DFT (r2SCAN) predicts that the point defect V$_\text{Sr}^{×}$ (site 1 of 2) in AuSr$_8$As$_5$ in I$\bar{4}$ (28-site supercell) has a mean outward displacement of first-shell atoms from the defect site of -0.058 Å and a maximum atomic displacement in the host lattice of 0.548 Å.

DFT (r2SCAN) predicts that the point defect Pt$_\text{Ru}^{×}$ (next to 3 Rh and 9 Ru) in Pt$_2$RhRu$_3$ in P3m1 (54-site supercell) has a mean outward displacement of first-shell atoms from the defect site of 0.031 Å and a maximum atomic displacement in the host lattice of 0.038 Å.

DFT (r2SCAN) gives the point defect V$_\text{Mo}^{×}$ in ordered W$_{0.5}$Mo$_{0.5}$GeSi in P4/mmm (24-site supercell) a mean outward displacement of first-shell atoms from the defect site of -0.028 Å and a maximum atomic displacement in the host lattice of 0.064 Å.

r²SCAN+rVV10 predicts that the point defect Pt$_\text{Te}^{×}$ (site 2 of 2) in Pt$_3$S$_2$Se$_2$Te$_2$ in P3m1 (36-site supercell) has a mean outward displacement of first-shell atoms from the defect site of -0.135 Å and a maximum atomic displacement in the host lattice of 0.253 Å.

DFT (r2SCAN) gives the point defect V$_\text{Zn}^{×}$ in ZnPt$_6$W in P4/mmm (32-site supercell) a mean outward displacement of first-shell atoms from the defect site of -0.017 Å and a maximum atomic displacement in the host lattice of 0.046 Å.

DFT (r2SCAN) gives the point defect Zr$_\text{In}^{×}$ in In$_2$Cu$_3$PdZr$_2$ in P$\bar{4}$m2 (32-site supercell) (remark: doubtful: the result may have an error that comes from the set-up or the analysis) a mean outward displacement of first-shell atoms from the defect site of -0.010 Å.

DFT (r2SCAN) predicts that a neutral Pd vacancy in FePtPdCu in I-4m2 (32-atom cell) has a mean outward displacement of first-shell atoms from the defect site of -0.048 Å and a maximum atomic displacement in the host lattice of 0.069 Å.

DFT (r2SCAN) predicts that the point defect V$_\text{Mg}^{×}$ (next to 4 S) in ordered Mg$_{0.5}$Cd$_{0.5}$S$_{0.75}$Se$_{0.25}$ in Cm (32-site supercell) has a mean outward displacement of first-shell atoms from the defect site of 0.200 Å and a maximum atomic displacement in the host lattice of 0.332 Å.

DFT (r2SCAN) predicts that a neutral S vacancy (next to 6 Sc) in YSc3C2S2 in P3m1 (32-atom cell) has a mean outward displacement of first-shell atoms from the defect site of 0.050 Å and a maximum atomic displacement in the host lattice of 0.050 Å.

DFT (r2SCAN) gives the point defect Sr$_\text{Na}^{×}$ in RuSr$_2$NaO$_6$ in P2$_1$/c (40-site supercell) a mean outward displacement of first-shell atoms from the defect site of 0.066 Å and a maximum atomic displacement in the host lattice of 0.208 Å.

DFT (r2SCAN) predicts that the point defect V$_\text{S}^{×}$ (next to 3 Mg and 3 Sr) in MgSr$_2$S$_3$ in P$\bar{3}$m1 (24-site supercell) has a mean outward displacement of first-shell atoms from the defect site of 0.000 Å and a maximum atomic displacement in the host lattice of 0.027 Å.

DFT (r2SCAN) gives the point defect P$_\text{Ga}^{×}$ (next to 4 Sb) in ordered In$_{0.5}$Ga$_{0.5}$P$_{0.25}$Sb$_{0.75}$ in Amm2 (32-site supercell) a mean outward displacement of first-shell atoms from the defect site of 0.004 Å and a maximum atomic displacement in the host lattice of 0.131 Å.

hybrid DFT (HSE06) predicts that the point defect V$_\text{Te}^{×}$ (next to 1 Pt and 2 Sn) in PtSn$_3$S$_6$Te$_2$ in Cm (24-site supercell) has a mean outward displacement of first-shell atoms from the defect site of 0.040 Å and a maximum atomic displacement in the host lattice of 0.729 Å.

DFT (r2SCAN) gives the point defect V$_\text{Sr}^{×}$ (next to 1 Au, 8 Sn and 5 Sr) in Sn$_5$Au$_2$Sr$_5$ in C2/m (36-site supercell) a mean outward displacement of first-shell atoms from the defect site of -0.112 Å and a maximum atomic displacement in the host lattice of 0.484 Å.

DFT (r2SCAN) predicts that the point defect V$_\text{Se}^{×}$ in AgYBaS$_2$Se in Cmcm (36-site supercell) has a mean outward displacement of first-shell atoms from the defect site of -0.218 Å and a maximum atomic displacement in the host lattice of 0.798 Å.

DFT (r2SCAN) predicts that a neutral Au vacancy in Pt5Au4 in I4/mmm (27-atom cell) has a mean outward displacement of first-shell atoms from the defect site of -0.060 Å and a maximum atomic displacement in the host lattice of 0.102 Å.

DFT (r2SCAN) predicts that the point defect V$_\text{Cd}^{×}$ (site 1 of 2) in Cd$_2$MgS$_3$ in P3m1 (24-site supercell) has a mean outward displacement of first-shell atoms from the defect site of 0.070 Å and a maximum atomic displacement in the host lattice of 0.219 Å.

DFT (r2SCAN) predicts that the point defect V$_\text{Co}^{×}$ in MnCoCaGe$_2$ in I$\bar{4}$m2 (25-site supercell) has a mean outward displacement of first-shell atoms from the defect site of -0.025 Å and a maximum atomic displacement in the host lattice of 0.143 Å.

DFT (r2SCAN) predicts that a neutral Al-on-W antisite in WMoCuAl5 in P4/mmm (32-atom cell) has a mean outward displacement of first-shell atoms from the defect site of 0.008 Å and a maximum atomic displacement in the host lattice of 0.082 Å.

DFT (PBEsol) predicts that the point defect V$_\text{Ag}^{×}$ (site 1 of 2) in Zn$_8$Ag$_4$La in C2/m (26-site supercell) has a mean outward displacement of first-shell atoms from the defect site of -0.104 Å and a maximum atomic displacement in the host lattice of 0.149 Å.

DFT (r2SCAN) predicts that a neutral Ga-on-C antisite (site 2 of 2) in Ti5Ga2C3 in R-3m (40-atom cell) has a mean outward displacement of first-shell atoms from the defect site of 0.198 Å and a maximum atomic displacement in the host lattice of 0.252 Å.

DFT (r2SCAN) gives the point defect V$_\text{Li}^{×}$ (site 6 of 6) in trilithium tantalate (Li$_3$TaO$_4$) in P2/c (48-site supercell) a mean outward displacement of first-shell atoms from the defect site of 0.072 Å and a maximum atomic displacement in the host lattice of 0.106 Å.

DFT (r2SCAN) predicts that the point defect Fe$_\text{Ir}^{×}$ in IrFeHf$_2$ in P4/mmm (32-site supercell) has a mean outward displacement of first-shell atoms from the defect site of -0.038 Å and a maximum atomic displacement in the host lattice of 0.038 Å.

DFT (r2SCAN) predicts that the point defect V$_\text{Mo}^{×}$ (site 1 of 3) in ordered Nb$_2$W$_{0.5}$Mo$_{2.5}$ in P4/mmm (40-site supercell) has a mean outward displacement of first-shell atoms from the defect site of -0.018 Å and a maximum atomic displacement in the host lattice of 0.023 Å.